Simulation summary

At the DFT-HSE06 level, selenium-site fluorine (F_{Se}) in O2 Sb2 Se3 Sr2 in C2/m, #12 (lattice site 4i, frac. coords [0.37, 0, 0.3]) (remark: By its imaginary polar vibration the perfect crystal would distort at 0 K, and these numbers are for the undistorted form) shows a (+1/-1) level relative to the valence band maximum of 0.59 eV and a (+1/-1) level's depth below the conduction band minimum of 0.58 eV. At the DFT-r2SCAN level, silicon-site chromium (Cr_{Si}) in Hf16.67Si16.67O66.67 glass (site-to-site average) (remark: the same calculation in HSE06 failed its lab check; a learned potential made the glass) shows a (+2/+1) level relative to the valence band maximum of -0.02 eV, a (+1/0) level relative to the valence band maximum of 0.85 eV, a (0/-1) level relative to the valence band maximum of 2.45 eV and a (-1/-2) level relative to the valence band maximum of 3.85 eV.